Calculated properties

* Sr2Au3InSn4 [P-4m2, #115]: DFT-r2SCAN atomic volume 25.8 Å³/atom
* CsPuO4 [P21/c, #14]: r2SCAN+U formation energy per atom -2.35 eV per atom
* TaIrSi [Pnma, #62]: DFT-r2SCAN interband part of Im ε(ω) at a photon energy of 0.5 eV 30, interband part of Im ε(ω) at a photon energy of 0.75 eV 22, interband part of Im ε(ω) at a photon energy of 1 eV 23, interband part of Im ε(ω) at a photon energy of 1.25 eV 25, interband part of Im ε(ω) at a photon energy of 1.5 eV 24, interband part of Im ε(ω) at a photon energy of 2 eV 26
* Na3Sc3RuO8 [R-3m, #166]: r2SCAN shifted to the HSE06 gap refractive index n (λ → ∞) 1.95, ε_∞ 3.81, RI at 589 nm 2.06, optical birefringence (λ → ∞) 0.198, birefringence at 589 nm 0.313, direct optical absorption onset E_onset at 1 μm⁻¹ 2.20 eV
* Y2SiP [Cmcm, #63]: DFT-r2SCAN PDOS(E_F) of yttrium 4d orbitals per eV per atom of Y 0.43, PDOS(E_F) of silicon 3p orbitals per eV per atom of Si 0.17, PDOS(E_F) of phosphorus 3p orbitals per eV per atom of P 0.049
* ZrBeCd [Cmcm, #63]: DFT-r2SCAN L* value 84, color coordinate a* -3, b* (CIELAB color) -1, metric chroma C*_ab 3
* Cs3Pb2NpS6 [C2/m, #12]: r2SCAN+rVV10 DOS effective mass m_d* of the conduction band 9.4 m_0, effective density of states for electrons at T = 300 K 7.2e+20 per cm³, energy of the next same-spin conduction band above the lowest conduction band 0.00 eV, valence-band hole effective mass 2.3 m_0, valence band DOS mass 4.0 m_0, effective density of states for holes at T = 300 K 2e+20 per cm³
* Ca2LaAgS4 [P2/m, #10]: r2SCAN shifted to the HSE06 gap refractive index n (λ → ∞) 2.33, ε_∞ 5.42, RI at 589 nm 2.45, optical birefringence (λ → ∞) 0.055, birefringence at 589 nm 0.064, direct optical absorption onset E_onset at 1 μm⁻¹ 3.28 eV
* YRhSi3 [I4mm, #107]: DFT-r2SCAN n(Y 4d) per atom summed over filled states 2.2, centre of gravity of the occupied Y 4d states with respect to the Fermi energy -3.35 eV, n(Rh 4d) per atom summed over filled states 8.4, centre of gravity of the occupied Rh 4d states with respect to the Fermi energy -3.91 eV, n(Si 3p) per atom summed over filled states 2.7, centre of gravity of the occupied Si 3p states with respect to the Fermi energy -4.34 eV
* Ca2FeSn2 [C2/m, #12]: DFT-r2SCAN shortest Fe–Sn bond length 2.65 Å, shortest Ca–Sn bond length 3.17 Å
* alpha-Hf2O(PO4)2 [C2/m, #12]: r2SCAN + spin-orbit coupling SOC-induced valence-band spin splitting 0.00 meV, spin-splitting parameter α of the valence band 0.00 eV Å, SOC-induced conduction-band spin splitting 0.00 meV, conduction band spin splitting parameter α_c 0.00 eV Å
* Ba2GeBiAs [P21/m]: r2SCAN+rVV10 density of states at the Fermi level with spin-orbit coupling 0.15 per eV per atom
* Hf4Ni2SbP [Pm, #6]: DFT-r2SCAN atomic volume 17.6 Å³/atom
* Ni2PdP [Cmcm, #63]: DFT-r2SCAN R(450 nm) 46 %, R(550 nm) 50 %, R(633 nm) 57 %, R(650 nm) 58 %
* ScRuSb [Pnma, #62]: DFT-r2SCAN real part of the relative permittivity at 633 nm 9.7, ε_2 at 633 nm 21
* Cs2Ga3 [I4/mmm, #139]: DFT-HSE06 theoretical minimum direct energy gap 0.52 eV, theoretical band gap with SOC 0.17 eV, theoretical smallest direct gap including spin–orbit coupling (SOC) 0.55 eV